Computed values

formula, space group, case, theory, result
Sr2Fe2OSe2F2, I4/mmm, without spin polarization, r²SCAN, volume 15.7 Å³ per atom
BaNaBiS3, P2_1/m, in the unit cell of BaAgBiS3, r²SCAN, average nearest-neighbor distance 2.757 angstrom; average nearest-neighbor distance at the 6-coordinate Na site 2.740 angstrom